Simulation summary

Q: What does r2SCAN meta-GGA give for a two-dimensional structure of ZrSnS<sub>2</sub>TeSe (remark: doubtful: it includes the strain energy of another functional's geometry)?
A: The formation energy is -0.9 eV per atom.